[r2SCAN meta-GGA] Sr3CoC3P2N (Pm, #6): V/N = 21.0 Å³ per atom
[HSE06 hybrid DFT] Co4Pt4Ni (I4/mmm, #139): net magnetization = 1.16 μB per atom